- Zr₃S₂Se₃Te [P3m1]: r²SCAN+rVV10 lowest optical phonon frequency at Γ (imaginary shown as negative) 20.84 cm⁻¹
- K₄H₂ClBr [P2/m], (001) in-plane biaxial strain of +1.5%: PBEsol+D3 lowest optical phonon frequency at Γ (imaginary shown as negative) 49.09 cm⁻¹
- MgZrSb [P4/nmm]: DFT (PBEsol) lowest optical phonon frequency at Γ (imaginary shown as negative) 92.55 cm⁻¹, phonon-limited basal-plane resistivity at 300 K 7.916 μΩ·cm, ρ_c (phonon-limited, 300 K) 220.0 μΩ·cm, electron-phonon coupling constant λ 0.088, mean free path l_e of conduction electrons at 300 K 28.78 nm
- Al4SbN3 [P21]: r2SCAN meta-GGA lowest optical phonon frequency at Γ (imaginary shown as negative) 99.65 cm⁻¹
- Pt₃S₂ [R32]: HISS lowest optical phonon frequency at Γ (imaginary shown as negative) 103.3 cm⁻¹
- CaLaPdGa [F-43m]: r2SCAN meta-GGA lowest optical phonon frequency at Γ (imaginary shown as negative) 50.12 cm⁻¹
- N₂H₈AtCl [F4̄3m], pressurized to 3 GPa: r²SCAN+D3(BJ) lowest optical phonon frequency at Γ (imaginary shown as negative) 103.4 cm⁻¹, average high-frequency dielectric constant 3.363, n_∞ (orientational average) 1.834, Δn (n_e − n_o) 0.000
- Na2CuAs [Cmcm]: DFT (PBEsol) lowest optical phonon frequency at Γ (imaginary shown as negative) 92.98 cm⁻¹
- Sc₂HfN [Immm], (001) in-plane biaxial strain of -1.2%: r2SCAN meta-GGA lowest optical phonon frequency at Γ (imaginary shown as negative) 163.8 cm⁻¹
- γ-TiCu [P4/nmm], +4.5% shear strain between [100] and [001]: r2SCAN meta-GGA lowest optical phonon frequency at Γ (imaginary shown as negative) 169.0 cm⁻¹
- Ti₅Ru [Cmmm]: PET-OMat-S (machine-learned potential) lowest optical phonon frequency at Γ (imaginary shown as negative) 102.6 cm⁻¹
- GaAlNP [P3m1]: SevenNet-l3i5 (machine-learned potential) lowest optical phonon frequency at Γ (imaginary shown as negative) 63.85 cm⁻¹